{"compound": "gas-phase reaction Al(Me-amd)I2 → Al(CH3NC(CH3)NCH2)I2 + H", "system": "Me-amd: N,N'-dimethylacetamidinate", "method": "a collision-limit estimate on PBE0-D3(BJ) with Lindemann falloff", "remark": "not checked against measurements", "log10 of an upper bound on the rate constant in s⁻¹ (300 °C, in 100 Pa of N2)": -16.0}
{"compound": "gas-phase reaction cyclo[C(CHCH3)CHCHCHCH] → cyclo[C(CHCH2)CHCHCHCH] + H", "method": "a collision-limit estimate on ωB97M-V//PBE0-D3(BJ) with Lindemann falloff", "remark": "not checked against measurements", "log10 of an upper bound on the rate constant in s⁻¹ (300 °C, in 100 Pa of N2)": -13.4}